We ran rev-vdW-DF2 on CH3OH* dissociation to CH3* and OH* on the mixed Ni/Si termination of NiSi(010) (b < a < c setting) (remark: this method missed its lab check) and found that its reaction barrier measured from the adsorbed reactant is 1.09 eV and its transition-state level on the energy profile, with the gas-phase reactant as zero is 0.23 eV.
When the gas-phase dissociative ionization e⁻ + GaH(OH) → Ga(OH) + H⁺ + 2 e⁻ is calculated with PBE0-D3(BJ)//ωB97X-D3(BJ) (remark: not checked against measurements), the thermochemical reaction threshold ΔE(0 K) is 14.69 eV.
We ran rev-vdW-DF2 on MoCp2 adsorbed on Mo(111) and found that its q_Bader(ads) is -1.19 e, its ΔWF on adsorption, 1.55 nm² per adsorbate is -0.56 eV and its ω_max of the adsorbate (harmonic) is 3135 cm⁻¹.
When substitutional N_O defect at the (010) 180° domain wall of Pca2_1 ZrO2 (with the tetragonal pattern reversed and the polar layers in register, which is locally Pbca, charge -1, defect at (0.25, 0.75, 0.25) of the non-polar parent's cell, 3-fold O site, one defect per 54 Å² of wall, wall moving with oxygen crossing the cation plane) is calculated with r2SCAN+rVV10 (remark: not checked against measurements), the pristine-wall migration barrier for the same area of wall is 0.656 eV.
When O vacancy in low-density a-InGaZnO4 (density 4.75 g/cm³) (168-atom sample no. 3) is calculated with HSE06 + transition-state theory with r2SCAN prefactors (remark: a learned potential made the glass; not checked against measurements), the log10 D_eff [cm²/s] (T = 100 °C, EF = CBM, trapping at q = 0) is -26.2, the log10 D_eff [cm²/s] (T = 200 °C, EF = CBM, trapping at q = 0) is -20.6, the log10 D_eff [cm²/s] (T = 300 °C, EF = CBM, trapping at q = 0) is -17.0 and the log10 D_eff [cm²/s] (T = 400 °C, EF = CBM, trapping at q = 0) is -14.4.
We ran HSE06 (partly with r2SCAN force constants) + T-matrix and Boltzmann transport on Al on Ge's site in zinc-blende GeSi in F-43m (ordered model, charge -1, no free-carrier scattering, 1e20 defects/cm³) (remark: the same calculation in r2SCAN missed its lab check on dopants that give free carriers; the real, disordered material conducts heat much less well) and found that its mode-averaged phonon-defect scattering rate at ν = 0.5 THz is 0.0064 ns⁻¹, its mode-averaged phonon-defect scattering rate at ν = 1 THz is 0.10 ns⁻¹, its mode-averaged phonon-defect scattering rate at ν = 1.5 THz is 0.51 ns⁻¹, its mode-averaged phonon-defect scattering rate at ν = 2 THz is 1.9 ns⁻¹, its mode-averaged phonon-defect scattering rate at ν = 3 THz is 19 ns⁻¹ and its mode-averaged phonon-defect scattering rate at ν = 4 THz is 30 ns⁻¹.
We ran r2SCAN ΔSCF on r2SCAN+rVV10 geometries on a C atom (in C2H5Zn; bonded to 3 H and C) of the adsorbed product of the step O-SiMe3* + ZnEt2 → O-ZnEt* + SiMe3Et (earlier: SiMe3(NMe2) binds at O-H and loses NMe2 as HNMe2) on α-cristobalite SiO2(101) with 4.9 Q³ silanols/nm² (coverage 0.61 per nm²) (remark: its lab check passed, but had no case like this; the product may have lower forms) and found that its binding energy Eb of the carbon 1s level with respect to the vacuum level of the surface without adsorbates (calibrated to one measured line) is 290.13 eV.
When gaseous FeO2 (name: iron dioxide) is calculated with ωB97M-V//ωB97X-D3(BJ) (remark: not checked against measurements; a ground state's spin is unsure), the vertical first electron affinity is 2.48 eV.